Calculations on the F-vacancy pair (F_i–V_Ga) in wurtzite gallium(III) nitride (P6_3mc) (charge -1, spin 1/2, about C1 symmetry, nucleus: N with 4 Ga at 1.94 to 1.96 Å, 2.93 Å from the atom with the most spin) with HSE06 yield a local p-channel spin population (PAW-sphere projection) of 0.024 electrons. With r2SCAN, we obtain for a Zn atom (bonded to 4 O; 2.42 Å from the defect) at an O vacancy holding two H (charge 0; as two H on metals; the missing O was bonded to 3 In; nearest metals In at 2.0 Å, In at 2.4 Å, In at 2.5 Å, In at 2.6 Å and In at 3.1 Å) in amorphous InGaZnO_x (In/Ga/Zn molar ratio 5/1/6) (remark: not checked against measurements; a learned potential made the glass; includes a lasting rearrangement of the glass; with the core hole its sign may differ) an initial-state Zn 1s core-level shift (CLS) from the mean Zn binding energy in the defect-free film of 0.08 eV and an initial-state Zn 1s core-level binding energy shift relative to the same atom in the defect-free structure of -0.09 eV.